First-principles data

GGA-PBEsol run on B11 AgTi, Sc substitutional on Ti, 1 of 16 replaced finished: density of states N(E) averaged over approximately E_F ± 0.4 eV = 0.572 states/eV per atom
rev-vdW-DF2 run on Ag2Pd9Nb (P4/mmm, tetragonal), neutral antisite Pd on the Ag sublattice, pure-element reservoirs, 24-atom supercell (remark: doubtful: it includes the strain energy of another functional's geometry) finished: E_form = -0.05 eV
GGA-PBEsol run on alpha-chromium (311), 5.5 Å thick finished: density of states N(E) averaged over approximately E_F ± 0.2 eV = 1.056 states/eV per atom
SevenNet-0 (machine-learned potential) run on V2ZrHf2Se10 (C2/m, monoclinic) (remark: doubtful: it includes the strain energy of another functional's geometry) finished: E_form = -1.05 eV atom⁻¹